compound & theory & calculated band gap [eV] \\
\hline
half-Heusler ZrPdBi & DFT (PBE) & 0.0 \\